First-principles data

We ran r2SCAN+rVV10 on AlEt3 adsorbed on fluorinated bixbyite In2O3(111), with 3.4 bridging F per nm² (coverage 0.56 × 10¹⁴ cm⁻², molecular state) (remark: at best metastable, as a reacted form is lower in r2SCAN+rVV10) and found that its shortest bond length between an C atom of the adsorbate and an In atom of the surface is 2.37 Å, its shortest bond length between an Al atom of the adsorbate and an O atom of the surface is 1.82 Å and its largest adsorption-induced change in Al-C bond length is 0.276 Å.